Simulation summary

v2-sregTM gives the MoRh2Al(110) surface [P4/mmm] (9.9 Å thick layer) a density of states within about 0.2 eV of the Fermi level of 0.784 states/eV per atom.
DFT (r2SCAN) predicts that a neutral Ta vacancy (next to 12 Al) in Ta2CuAl5 [P4/mmm] (32-atom cell) has a density of states within about 0.4 eV of the Fermi level of 0.407 states/eV per atom.
DFT (PBEsol) gives a (110) film of AgBSe2 (about 8 Å thick (on the ordered crystal's own axes), with Te for the outermost Se) an ionization potential of 5.14 eV.
BEEF-vdW predicts that a neutral Mo-on-Ta antisite in TaMo4Si3 [C2/c] (32-atom supercell) has a density of states within about 0.4 eV of the Fermi level of 0.659 states/eV per atom.
hybrid DFT (HSE06) predicts that the (11-20) surface of Cr2InCl6 [P-31m] (9.3 Å film) has an ionization potential of 6.42 eV.
HSEsol gives In substituting for Ge in Ti4Co7Ge6 [Im-3m] (1 in 12) a density of states within about 0.4 eV of the Fermi level of 0.560 states/eV per atom.
PBEsol+SOC gives CuFe2S3 [Pnma] (remark: doubtful: the run may have ended in a false, metastable or unconverged electronic or spin state) a density of states within about 0.4 eV of the Fermi level of 0.696 states/eV per atom.
DFT (r2SCAN) gives a neutral N vacancy (site 6 of 6) in YSc4InN6 [P3m1] (36-atom cell, from the pure elements) a formation energy of 2.23 eV.
DFT-LDA gives the GeSiO4(001) surface [P-421m] (5.6 Å thick layer) an ionization potential of 8.28 eV.
DFT (r2SCAN) predicts that the HfPtNiZn(100) surface [I-4m2] (4.0 Å thick layer) has a density of states within about 0.2 eV of the Fermi level of 0.407 states/eV per atom.
N12 gives SrAg2Te2 [P-3m1] (remark: doubtful: it includes the strain energy of another functional's geometry) a formation energy of -0.62 eV/atom.
PET-MAD-S 1.6+D3(BJ) (machine-learned potential) gives YInSe3 [R3c] a lowest optical phonon at the zone centre (negative if imaginary) of 56.71 cm⁻¹.